Computed values

compound; space group; case; method; remark; result
hexagonal Co (cobalt); P63/mmc, hexagonal; step running along [-12-10] that results from misorientation towards (0001) on the (10-11) surface, monolayer-high step on the unreconstructed (10-12) vicinal surface, 5.5 Å wide terraces with closely spaced top two planes, PBEsol minimum-energy edge termination with 7-fold coordinated Co as its least coordinated atom; RPBE on rescaled PBEsol geometries; "the same calculation in r2SCAN+rVV10 missed its lab check; depends on the convention for the terraces' area, here their perpendicular projection"; "formation energy per step-edge period 192 meV; ledge energy per unit length 76.4 meV/Å"
amorphous As2Se3; -; reaction As-As + H2 → As-H + H-As of one molecule with one As-As bond, at one 2.54 Å bond picked for a low product, with the attacked As bonded to 2 Se and 1 As, and the leaving As to 2 Se and 1 As at angles of 84° and 114° to the bond; transition-state theory on r²SCAN+rVV10; "not checked against measurements; a learned potential made the glass; rough, as the saddle's unstable mode wasn't resolved; a higher saddle may lie on the way; no tunnelling or back reaction"; "log10 of the pre-exponential factor in s⁻¹ at 25 °C, including the zero-point contribution 11.9; log10 of the reaction rate constant k in s⁻¹ at 400 °C, starting from the molecular precursor state beside the bond -1.5; log10 of the reaction rate per bond in s⁻¹ at 400 °C, in equilibrium with the gas at 1 bar -7.2; log10 of the pre-exponential factor in s⁻¹ at 400 °C, including the zero-point contribution 11.6; log10 of the reaction rate constant k in s⁻¹ at 900 °C, starting from the molecular precursor state beside the bond 3.9; log10 of the reaction rate per bond in s⁻¹ at 900 °C, in equilibrium with the gas at 1 bar -1.2"
surface reaction ZrCpCl3* + Al(CH3)2* → ZrCpCl2* + Al(CH3)2Cl* on the Al-terminated (110) surface of D0_23 ZrAl3; -; -; harmonic transition-state theory on r²SCAN+rVV10//rev-vdW-DF2; "the same calculation in rev-vdW-DF2 missed its lab check on barriers; the barrier may be too low, as DFT didn't follow the whole path"; "base-10 logarithm of the per-site forward rate constant in s⁻¹ at 200 °C and unit coverages 9.9; base-10 logarithm of the per-site forward rate constant in s⁻¹ at 300 °C and unit coverages 10.3; base-10 logarithm of the per-site forward rate constant in s⁻¹ at 400 °C and unit coverages 10.5; log10 of the backward rate constant in site⁻¹ s⁻¹ at 300 °C and unit coverages 5.5"
interstitial H near the interface of Al2O3 on Si(001); -; 0.5 Å into the amorphous Al2O3 from interface 1, the upper (001) face of Si against Al2O3, bonded to 1 O at charge +1, bonded to 1 Al at charge -1; HSE06; "one site in one model; its rebonding leaves an atom further out short of a bond; this method missed its lab check"; isotropic HFCC (29Si) of the atom with the largest spin population, charge state 0 -199.9 MHz
Hf on the Si site near the interface of HfO2 on Si(001); -; 1.3 Å into the Si from interface 2, the lower (001) face of Si against HfO2, at a site bonded to 4 Si, Fermi level at the VBM of Si, against hcp Hf and Si; HISS; "one site in one model; includes a wider rearrangement of the stack; a hybrid's energy for a metal is a doubtful reference; not checked against measurements"; "formation energy of the defect with charge q = 0 2.26 eV; formation energy of the defect with charge q = -1 3.68 eV; formation energy of the defect with charge q = -2 5.02 eV"
clean monoclinic ZrO2(-111) surface; -; "surface O atom (bonded to 2 Zr, and to Ta of the adsorbate; 0.1 Å above the adsorbate-free surface's top heavy atom) beside intact adsorbed TaCl5, θ = 0.75 nm⁻²"; r²SCAN on r²SCAN+rVV10 geometries; -; "Bader atomic charge q(O) in the electronic ground state -1.20 e; q_Bader(O) with the core hole (hole charge included) -0.77 e"
bare Cu(100); -; "surface Cu atom (bonded to 8 Cu, and to O of the adsorbate; 0.1 Å above the adsorbate-free surface's top heavy atom; one of 2 alike) beside intact adsorbed hexafluoroacetylacetone (enol), coverage 0.99 per nm²"; RPBE ΔSCF on r²SCAN+rVV10 geometries; its lab check passed, but had no case like this; "binding energy of the Cu 2p3/2 photoemission line (zero at the Fermi level, calibrated using one measured line) 932.33 eV; Cu 2p3/2 binding energy shift relative to the substrate peak -0.48 eV"
HfF4 (100) with one HfF4 unit added; -; reaction Hf(NMe2)* + F* + HNMe2(g) → Hf(NMe2)2* + HF(g) at the added Hf atom (originally bonded to 6 F), surface unit cell of 1.52 nm²; r²SCAN+rVV10; not checked against measurements; reaction energy of the ligand's uptake 1.11 eV
bare Ta(110); -; "Cl atom (bonded to 3 Ta of the surface; one of 2 alike) of reacted Cl2 (split into 2 × Cl (on Ta)), coverage 0.81 per nm²"; RPBE ΔSCF on r²SCAN+rVV10 geometries; other products may be lower; binding energy of the Cl 2p3/2 photoemission line (zero at the Fermi level, calibrated using one measured line) 199.74 eV
interstitial O near the interface of amorphous Al2O3 on amorphous InGaZnO4; -; 1.5 Å into the amorphous InGaZnO4 from interface 2, bonded to 1 In + 2 O at charge +2, bonded to 1 Al + 1 Ga + 1 In + 1 Zn at charge -2; HSE06; "one site in one model; the glass itself may hold the carrier; not converged with the cell's size; this method missed its lab check; includes rebonding"; mass-weighted displacement ΔQ between charge states +2 and +1 11.1 amu^½ Å
4H-SiC; P63mc; Ga on Si's site next to Mg on Si's site, 4H polytype, charge 0, spin 3/2, on the hexagonal site of Si and the quasi-cubic site of Si, about Cs symmetry, nucleus: Si with 4 C at 1.86 to 1.88 Å, 3.89 Å from the atom with the most spin, mean of 2 alike; PBEsol on HSE06 geometries; the isotropic part lacks core polarization; "isotropic hyperfine constant a(²⁹Si) 5.67 MHz; anisotropic ²⁹Si hyperfine constant b (A∥ = a + 2b) -0.25 MHz"
clean InAs(110) slab; -; "band of the rock of CH3 bonded to Si (mixed with the antisymmetric Si-C stretch of CH3 bonded to Si; the 3rd highest in wavenumber of 3 such; 2 modes per cell) at the reacting site after the step SiMe3(NMe2) → SiMe3* + NMe2*, 1.6 nm² supercell"; r²SCAN+rVV10; "not checked against measurements; the product may have lower forms"; absolute IR intensity A per cell (E-field perpendicular to the surface) 0.2 km/mol
a bilayer of PtSSe (Se-Pt-S from the bottom) on ZrS2 in AbC AbC stacking; -; sites lettered from the bottom, anions in capitals, strained to a common lattice; LDA; not checked against measurements; "interlayer separation measured between the facing planes of atoms 2.713 angstrom; dipole potential step (upper vacuum relative to lower vacuum) -591.5 mV; interlayer shear frequency ωS in the rigid-layer model 24.7 cm⁻¹; rigid-layer LBM frequency 39.0 cm⁻¹"
amorphous Ga2O3; -; "Ga atom (neighbours O at 1.90, 1.93, 2.04, 2.05, 2.10 and 2.12 Å; nearest metal Ga at 2.87 Å; 2.66 Å from the defect) at interstitial H (charge +1; as a hydroxyl; nearest metals Ga at 2.3 Å, Ga at 2.6 Å, Ga at 2.7 Å, Ga at 2.7 Å and Ga at 2.9 Å)"; r2SCAN; "not checked against measurements; a learned potential made the glass; without the cell's charged background, about 0.2 eV higher per unit of positive charge; with the core hole its sign may differ"; "initial-state Ga 1s core-level binding energy shift relative to the Ga average in the defect-free film 0.37 eV; initial-state ΔBE(Ga 1s) vs. the same atom without the defect 0.55 eV"
amorphous ternary oxide containing indium and gallium in a mole ratio of 3 to 1; -; "O atom (bonded to 3 In; 3.54 Å from the defect) at an O vacancy holding one H (charge -1; as H on metal; the missing O was bonded to 3 In and 1 Ga; nearest metals Ga at 1.7 Å, In at 1.9 Å, In at 2.4 Å, In at 2.5 Å and In at 3.6 Å)"; HSE06 on r²SCAN geometries; "such values missed their lab check; a learned potential made the glass; it may ionize in a larger cell; metals trap two of the electrons, and in HSE06 such forms are almost never as stable as charge +1"; oxygen-17 quadrupolar coupling C_Q 5.87 MHz
hydroxylated α-cristobalite SiO2(101) (single silanols, 4.9 OH/nm²); -; "band of the bend of OH bonded to Si (mixed with the Si-O stretch of OH bonded to Si; the lower in wavenumber of 2 such; one mode per cell) at the reacting site before the step Hf-O-H* + AlMe3 → Hf-O-AlMe2* + CH4 (earlier: HfCl4 binds at O-H and loses Cl as HCl, then H2O replaces the grafted group's Cl with OH, releasing HCl (three times)), 1.6 nm² supercell"; r²SCAN+rVV10; -; contrib. of named motion to band 67 %